[r²SCAN + dilute-defect thermodynamics] PdSi (No. 62), native Si interstitial, lowest-energy non-dumbbell interstitial found, in an open site (remark: not checked against measurements): effective (Arrhenius) formation energy at 300 °C (stoichiometric crystal) = 3.14 eV, effective (Arrhenius) formation energy at 300 °C (0.2 at.% excess Pd) = 3.95 eV, effective (Arrhenius) formation energy at 300 °C (0.2 at.% excess Si) = 2.41 eV
[RPBE + dilute-defect thermodynamics] Al2Sc (No. 227), vacancy on the Sc sublattice (remark: the same calculation in r2SCAN missed its lab check on diffusion in compounds): effective (Arrhenius) formation energy at 300 °C (stoichiometric crystal) = 1.83 eV, effective (Arrhenius) formation energy at 300 °C (0.2 at.% excess Al) = 0.92 eV, effective (Arrhenius) formation energy at 300 °C (0.2 at.% excess Sc) = 2.75 eV